crystal, case, method, result
polar orthorhombic Hf0.5Zr0.5O2 with Ti substituting for 6.25% of the cations, "(111) film, biaxial strain ε = -2%, one quasi-random cation arrangement in a Hf15Zr15Ti2O64 cell", r2SCAN+rVV10, ECN(Ti) 6.2; mean bond length at Ti sites 2.018 Å; ECN(Hf) 6.8; mean bond length at Hf sites 2.117 Å; ECN(Zr) 6.8; mean bond length at Zr sites 2.128 Å
ZrO2 in the tetragonal P42/nmc phase with 6.25% titanium substitution on the cation sublattice, "εxx = εyy = 0% referred to the polar phase's (111) plane, this phase's own lowest-energy orientation, one SQS realization, Zr30Ti2O64", r2SCAN+rVV10, ECN(Ti) 4.5; mean bond length at Ti sites 1.907 Å; ECN(Zr) 6.5; mean bond length at Zr sites 2.145 Å; ECN(O) 3.2; mean bond length at O sites 2.127 Å